Computed values

Sn3Gd5 [P6_3/mcm, hexagonal]
functional: r2SCAN meta-GGA
elastic constant C11: 122 GPa
elastic constant C12: 45.9 GPa
elastic constant C13: 28.3 GPa
elastic constant C33: 98.0 GPa
elastic constant C44: 36.2 GPa

BeBiRbS3 [P2_1/m, monoclinic]
functional: r2SCAN+rVV10 shifted to the HSE06 gap
threshold energy for direct absorption of 1 per micrometer: 2.98 eV
calculated absorption onset relative to the band gap: 0.36 eV
threshold energy for direct absorption of 10 per micrometer: 3.67 eV
linear absorption coefficient (direct transitions, 589 nm): 0.00 per μm
maximum theoretical PV efficiency for a 0.5-micrometer-thick absorber (direct absorption only): 4.2 %